With vdW-DF-cx, we obtain for Sc3Al2InN6 (Cm) (remark: doubtful: it includes the strain energy of another functional's geometry) an E_mix (ref. ScInN2 and ScAlN2, both C2/m) of 25.77 meV per atom.